Simulation summary

Within LC-ωPBE-D3(BJ)/SMD//B3LYP-D4, the aqueous cleavage of the Ge-Ge bond of GeH2(OH)-GeH3 (a cluster model of germanium) by OH⁻ with N(CH3)4⁺ (3 further explicit waters, etchant at 1 mol/L, its parts already together, associative path) (remark: this method missed its lab check; ωB97M-V's barriers for Ge and SiGe are far above those from measured etch rates) is found to have a Gibbs energy barrier at 25 °C (largest rise from the reactants or any minimum reached first) of 77.2 kJ/mol and a log10 of the Eyring rate per bond in s⁻¹ (25 °C, 1 mol/L of preassociated etchant) of -0.7.
Within B3LYP-D4/C-PCM, the intermediate in the aqueous cleavage of the Si-H bond of Si(SiH3)3-H (a cluster model of silicon) by OH⁻ (1 further explicit water, etchant at 1 mol/L, associative path; at this point: adduct) is found to have a Si-H distance (bond to the leaving group) of 1.491 Å, a Si-O distance (new bond) of 1.779 Å and an angle between the new bond and the bond to the leaving group of 97 degrees.
An O atom (bonded to 3 Ga and 1 Zn; to 2 Ga and 1 Zn without the defect; 2.95 Å from the defect) at interstitial H (charge -1; as a hydroxyl; nearest metals Zn at 2.2 Å, Zn at 2.4 Å, Ga at 2.5 Å, Ga at 3.0 Å and Ga at 3.0 Å) in amorphous gallium zinc oxide with an atomic Ga:Zn ratio of 1:1 was studied in LAK on r2SCAN geometries (remark: such values missed their lab check; a learned potential made the glass; metals trap two of the electrons; includes a lasting rearrangement of the glass), where its quadrupole coupling C_Q of ¹⁷O equals -2.88 MHz.
near-interface O vacancy in SiO₂/Si(001) (in a-SiO₂ 3.1 Å from interface 2, at a site bound to 2 Si, Fermi energy at the Si valence-band edge, against the isolated O₂ molecule) was studied in HISS (remark: one site in one model; the carrier is trapped on other atoms nearby; its rebonding leaves an atom further out short of a bond; the defect moves or rebonds away from this site; not checked against measurements), where its formation energy (charge +1) equals 6.95 eV.